Calculated properties

(100) silicon with a 2×1 dimer reconstruction and every dimer atom singly Cl-terminated, etch step (*Si)2(*SiCl)SiCl + CF3(g) → (*Si)(*SiCl)SiCl(CF3) + *Si• (CF3• breaking the Si-Si back bond), cell area 1.18 nm²
functional: r2SCAN+rVV10
Si-C distance at the transition state (a bond that the reaction forms): 2.63 Å
scissile Si–Si bond length in the transition-state geometry: 2.45 Å